compound	case	theory	remark	result
low-density a-InGaZnO4 model with ρ = 4.75 g·cm⁻³	Zn atom (bonded to 4 O; 3.82 Å from the defect) at an O vacancy (charge +2; the missing O was bonded to 1 In and 2 Ga; nearest metals In at 2.0 Å, Ga at 2.7 Å, Ga at 3.0 Å, Ga at 3.2 Å and Ga at 3.7 Å)	LAK on r2SCAN geometries	such values missed their lab check; a learned potential made the glass; includes a lasting rearrangement of the glass	C_Q (e²qQ/h) of ⁶⁷Zn 32.4 MHz
In-Ga-Zn oxide (amorphous, 1:1:4 metal atomic ratio)	Zn atom (bonded to 4 O; 2.46 Å from the defect) at interstitial H (charge -1; as H on metal; nearest metals Zn at 1.6 Å, Zn at 2.0 Å, Zn at 2.5 Å, Zn at 2.7 Å and Zn at 3.1 Å)	r²SCAN	such values missed their lab check; a learned potential made the glass; usually not the lowest form at this charge	C_Q (e²qQ/h) of ⁶⁷Zn 13.3 MHz; electric field gradient asymmetry parameter 0.78
amorphous In-Ga-Zn oxide (In:Ga:Zn = 5:1:3)	Zn atom (bonded to 4 O; 2.47 Å from the defect) at an O vacancy holding two H (charge +2; as one H on metal and a hydroxyl; the missing O was bonded to 3 In and 1 Ga; nearest metals Ga at 1.8 Å, In at 2.3 Å, In at 2.3 Å, In at 2.3 Å and In at 3.5 Å)	r²SCAN	such values missed their lab check; a learned potential made the glass	C_Q (e²qQ/h) of ⁶⁷Zn 16.2 MHz; electric field gradient asymmetry parameter 0.72
amorphous In-Zn oxide (In:Zn = 1:3)	Zn atom (bonded to 4 O at 1.97 to 2.04 Å), defect-free, quenched sample 1	r²SCAN	such values missed their lab check; a learned potential made the glass; the sign means little, as η is near 1	C_Q (e²qQ/h) of ⁶⁷Zn 13.8 MHz; electric field gradient asymmetry parameter 0.94